r2SCAN run on fcc Al symmetric tilt Σ5 (310)/[001] GB with F solute, most stable site, one solute atom per 1.01 nm² finished: smallest F-Al spacing around the F solute = 1.82 Å, Voronoi volume of the F solute = 17.0 Å³